First-principles data

Calculations on aqueous-phase [HfF$_{2}$(OH)$_{3}$(H$_{2}$O)]− (singlet with an octahedral ligand arrangement) with ωB97M-V/SMD//B3LYP-D4 with no outer waters yield a HOMO level of -10.491 eV, a LUMO energy (may be a diffuse state) of 0.744 eV, a continuum-model energy of solvation of -339.6 kJ mol⁻¹ and a dipole moment about the center of mass of 8.27 D.